| crystal | system | theory | remark | barrier for the wall to step through the defect (easier direction) [eV] | barrier for the wall to step through the defect (harder direction) [eV] | highest overall climb for the wall to pass the defect (easier direction) [eV] | highest overall climb for the wall to pass the defect (harder direction) [eV] |
|---|---|---|---|---|---|---|---|
| polar orthorhombic Pca2₁ Hf0.5Zr0.5O2 with an O vacancy at the 180° domain wall on (110) | with the tetragonal pattern reversed and the polar layers in register, cations ordered in planes that alternate along c, charge +2, defect at (0.25, 0.25, 0.25) of the non-polar parent's cell, 4-fold O site, one defect per 74 Å² of wall, wall moving with oxygen crossing the cation plane | LDA on r²SCAN+rVV10 geometries | not checked against measurements; depends on the cell's width; a lower path may be missing; uncorrected for its images' field, which can attract the wall | 0.523 | 0.536 | 0.523 | 0.566 |
| molybdenum substituted for niobium at the 180° domain wall on the (11-20) plane of LiNbO3 (space group R3c) | Y-type wall, q = +1, defect at (0.5, 0.5, 0.5) in the rhombohedral cell of the paraelectric parent, 82 Å² of wall per defect | HSE06 on r²SCAN+rVV10 geometries | not checked against measurements; uncorrected for its images' field, which can attract the wall | 0.217 | 0.217 | 0.337 | 0.338 |
| Sr_Al at the 180° (11-20) domain wall in wurtzite AlN | armchair IDB with a defect of charge -1 per 107 Å² of wall, coherent flat-wall migration | r²SCAN on r²SCAN+rVV10 geometries | not checked against measurements; uncorrected for its images' field, which can attract the wall | 1.952 | 1.952 | 2.387 | 2.387 |
| fluorine substituted for oxygen at the 180° domain wall on the (11-20) plane of LiNbO3 (space group R3c) | Y-type wall, q = +1, defect at (0.875, 0.25, 0.625) in the rhombohedral cell of the paraelectric parent, 82 Å² of wall per defect | PBEsol on r²SCAN+rVV10 geometries | not checked against measurements; uncorrected for its images' field, which can attract the wall | 0.059 | 0.079 | 0.222 | 0.258 |
| a proton bound to N at the 180° domain wall on (10-10) in wurtzite GaN | the zigzag inversion boundary IDB*, charge +1, one defect per 99 Å² of wall, wall moving held flat | LDA on r²SCAN+rVV10 geometries | not checked against measurements; uncorrected for its images' field, which can attract the wall | 2.675 | 3.380 | 4.103 | 4.126 |
| missing N atom at the 180° domain boundary on (10-10) in wurtzite-phase AlN | zigzag IDB* wall, defect charge q = +3, A_wall = 93 Å² per defect, flat-wall switching path | r²SCAN+rVV10 | not checked against measurements; uncorrected for its images' field, which can attract the wall | 2.114 | 3.167 | 3.668 | 3.855 |
| Be_Al at the 180° (21-30) domain wall in wurtzite AlN | stepped IDB* (a kink each 2½ cells), propagating through movement of those kinks, net defect charge -1, one defect in each 82 Å² of wall | r²SCAN on r²SCAN+rVV10 geometries | not checked against measurements; uncorrected for its images' field, which can attract the wall | 0.909 | 0.910 | 1.184 | 1.208 |
| polar orthorhombic Pca2₁ HfO2 with an O vacancy at the 180° domain wall on (100) | defect of charge 0 at the 3-coordinated O site (0.25, 0.75, 0.25) in paraelectric parent coordinates, one per 51 Å² of wall, tetragonal pattern unreversed, polar layers unshifted, oxygen staying within its cation tetrahedron as the wall advances | r²SCAN+rVV10 | not checked against measurements; the fixed cell favours places midway through a step; depends on the cell's width | 0.078 | 0.080 | 0.424 | 0.446 |